When atomic Cl adsorbed on bare β-Mo2N(001) (coverage 0.69 per nm²) is calculated with r2SCAN+rVV10 (remark: the surface is metastable, as it has a lower form; a bond of the surface opens), the adsorbate charge state from Bader charge analysis (net charge, electron gain negative) is -0.65 e, the Δφ upon adsorption is 0.15 eV and the adsorbate spin magnetic moment from Hirshfeld partitioning (absolute value) is 0.00 Bohr magnetons.
When an O atom (bonded to 3 In and 1 Ga; 3.90 Å from the defect) at interstitial H (charge -1; as a hydroxyl; nearest metals Ga at 2.4 Å, In at 2.5 Å, In at 2.8 Å, In at 3.2 Å and Zn at 3.3 Å) in melt-quenched amorphous InGaZnO₄ (quench rate 3 K/ps) is calculated with r2SCAN (remark: such values missed their lab check; a learned potential made the glass; it may ionize in a larger cell; metals trap two of the electrons, and in HSE06 such forms are almost never as stable as charge +1; includes a lasting rearrangement of the glass), the NQCC C_Q for ¹⁷O is 2.79 MHz and the quadrupolar asymmetry parameter η_Q is 0.41.
We ran HSE06-D3(BJ)//r2SCAN+rVV10 with a CCSD(T) cluster correction on the etch step (*O)3Si(CH3) + HF(g) → (*O)3SiF + CH4(g) (HF replacing CH3) on a-SiO₂ with 4.1 Si-CH₃ groups/nm² (initial d(Si-O) = 1.61, 1.64, 1.66 Å and d(Si-C) = 1.84 Å at the reacting Si, 1.84 Å bond broken, cell area 1.45 nm²) (remark: not checked against measurements; one patch of a glass that a learned potential made; one site of one small amorphous model) and found that its E_ads = E(surface + reactant) − E(surface) − E(reactant) is -0.37 eV.
We ran RPBE on PBEsol geometries on the edge dislocation of the (0001)⟨11-20⟩ slip system in hexagonal zirconium (P6₃/mmc) (b = 1/3⟨11-20⟩, ξ ∥ ⟨1-100⟩, gliding on (0001), dipole configuration under periodic boundary conditions, core spacing 27 Å) (remark: not checked against measurements) and found that its dislocation energy per unit length, including core and elastic contributions is 0.668 eV/Å.
When He migration by the interstitial mechanism in Mo (Im-3m) (at the highest saddle for diffusion in three dimensions, He next to 3 Mo) is calculated with r2SCAN, the q_Bader(He) is -0.18 e and the Bader atomic volume of helium is 3.4 Å³.
We ran CCSD(T)//ωB97X-D3(BJ) on the gas-phase dissociative electron attachment e⁻ + AsH2(iPr) → AsH2 + iPr⁻ (remark: not checked against measurements) and found that its 0 K thermochemical threshold energy is 2.69 eV.
We ran LDA on TiO₂ (rutile) ((111)-oriented film under +0.5% epitaxial strain, C2/m symmetry, axes of the ideal rutile cell, a ≤ b) (remark: the same calculation in PBEsol on the r2SCAN+rVV10 structure missed its lab check) and found that its optical dielectric constant ε_opt (E ∥ a) is 7.41, its high-frequency relative permittivity ε_∞ in the b direction is 7.41 and its c-axis electronic dielectric constant is 8.91.
When Td-niobium iridium tetratelluride (r2SCAN-relaxed structure, a < b < c) is calculated with LAK (remark: without dispersion, so weakly bound layers or chains may lie too far apart; its Fermi surface is small, so slight doping could change this greatly), the a-axis ρ₀λ figure of merit in the constant-mean-free-path approximation is 93.0 ×10⁻¹⁶ Ω m², the resistivity–mean free path product for transport along b, constant-λ approximation is 881 ×10⁻¹⁶ Ω m², the (ρ₀λ)_c, constant mean free path is 339 ×10⁻¹⁶ Ω m² and the ρλ (constant λ, from direction-averaged σ) is 202 ×10⁻¹⁶ Ω m².